Simulation summary

tetragonal HfZrCoSi2 (I-4m2, #119)
functional: hybrid DFT (HSE06)
volume: 16.9 Å³ per atom

VCo3 (Pm-3m), Re substituting for V, 1 in 8
functional: r²SCAN+SOC
substitution energy: 0.90 eV